DFT results

the reaction Ir(MeCp)(chd)* → Ir(chd)* + (MeCp)* on Ir(111) precovered with 3.7 NH per nm², 1.61 nm² cell, chd: 1,3-cyclohexadiene | harmonic transition-state theory on RPBE//rev-vdW-DF2 (remark: the search may have missed a lower arrangement of the layer; DFT didn't follow the whole path; may be too fast, as any rise to the separated fragments isn't counted; the reactant is unbound in this method, so this means little) | log10(k_f/s⁻¹) at 200 °C: -4.7 | log10(k_f/s⁻¹) at 300 °C: -1.6 | log10(k_f/s⁻¹) at 400 °C: 0.5
the reaction MoOI4* → MoOI3* + I* on Si-terminated tetragonal MoSi2(112) | harmonic transition-state theory on rev-vdW-DF2 (remark: this method missed its lab check on barriers; the surface itself rearranges) | log10(k_f/s⁻¹) at 200 °C: 10.6 | log10(k_f/s⁻¹) at 300 °C: 10.8 | log10(k_f/s⁻¹) at 400 °C: 11.0